Computed values

Within r2SCAN+rVV10, Al2Co2S5 (Pc) is found to have a heat of formation of -0.91 eV per atom. Within r2SCAN+rVV10, IrO5Ru (P2_1/c) is found to have a heat of formation of -0.94 eV per atom.